ZrO2 (space group Pca21), (110) surface, 3.6 Å film; HSE06; average nearest-neighbor distance 1.963 Å; separation of the film's two opposite outermost atomic planes 1.859 Å; minimum atomic pair distance r_min 1.963 Å
rhombohedral V-Cr compound V4Cr(10-11) (space group R-3m, rhombohedral), 3.4 Å slab; r2SCAN; average nearest-neighbor distance 2.208 Å; separation of the film's two opposite outermost atomic planes 2.238 Å; minimum atomic pair distance r_min 2.149 Å
Ti2Cu3Al (space group Cmmm), (010) surface, 12.7 Å film; r2SCAN; average nearest-neighbor distance 2.545 Å; separation of the film's two opposite outermost atomic planes 10.80 Å; minimum atomic pair distance r_min 2.466 Å
NaCl-type NpTe(110), 6.5 Å slab; PBEsol; average nearest-neighbor distance 3.010 Å; separation of the film's two opposite outermost atomic planes 4.597 Å; minimum atomic pair distance r_min 2.961 Å
orthorhombic hafnium germanide (HfGe) (space group Cmcm, orthorhombic), (001)-oriented surface, 9.6 Å slab; r2SCAN; average nearest-neighbor distance 2.646 Å; separation of the film's two opposite outermost atomic planes 8.018 Å; minimum atomic pair distance r_min 2.596 Å
Ba2TaS2Se2 (space group I4/mmm), (100) surface, 7.2 Å film; r2SCAN; average nearest-neighbor distance 2.691 Å; separation of the film's two opposite outermost atomic planes 5.097 Å; minimum atomic pair distance r_min 2.254 Å
triclinic TeSeF (space group P-1, triclinic), freestanding sheet, number of layers: 1; rVV10; average nearest-neighbor distance 2.439 Å; distance between the outermost atomic planes 3.418 Å; lattice parameter along the a axis 3.717 Å; b-axis lattice constant 7.256 Å
orthorhombic Ga5NPAs3(010) (space group Imm2, orthorhombic), 7.6 Å slab; HSE06; average nearest-neighbor distance 2.256 Å; separation of the film's two opposite outermost atomic planes 7.163 Å; minimum atomic pair distance r_min 1.912 Å